[RPBE molecular dynamics] clean W(100), one impact of a neutral 15 eV He atom, incident along the normal, on a line that passes 1.45 Å from W at the top and 1.35 Å from W 1.5 Å below the top, slab at 0 K (remark: not checked against measurements; the slab relaxed to another structure in this functional; one trajectory, not a mean): relaxed depth of the He that stays (below the host's highest atom, negative above it) = 2.0 Å, distance from the He that stays to the nearest W atom (after relaxing) = 1.73 Å, number of the slab's bonds left broken (between the atoms that remain, after relaxing) = 1, number of new bonds in the slab (between the atoms that remain, after relaxing) = 0.00